{"formula": "F on O's site in amorphous InGaZnO4 (cooled at 3 K/ps)", "case": "at an O site originally bonded to Ga at 1.89 Å, Ga at 1.89 Å, Ga at 1.92 Å", "xc": "r2SCAN meta-GGA", "remark": "a learned potential made the glass; not checked against measurements; one site in one model; includes a lasting rearrangement of the glass", "V_O filling energy per ½F2 (charge +2 vacant, +1 occupied, εF at the CBM, negative if energy is released) [eV]": -3.44}
{"formula": "Cl on O's site in amorphous In-Ga oxide (In:Ga = 1:5)", "case": "mean over sites", "xc": "r2SCAN meta-GGA", "remark": "a learned potential made the glass; not checked against measurements", "V_O filling energy per ½Cl2 (charge 0 vacant, +1 occupied, εF at the CBM, negative if energy is released) [eV]": -2.05}